DFT results

Crystal; Space group; Case; Functional; Lowest normal-mode frequency of a small supercell at tensile strain ε = 7.5% (centre-of-mass translations omitted, negative for an unstable mode) [THz]; Lowest normal-mode frequency of a small supercell at tensile strain ε = 10% (centre-of-mass translations omitted, negative for an unstable mode) [THz]
Ag; Fm-3m; stretched along [100], otherwise unconstrained; r²SCAN; 1.50; 1.24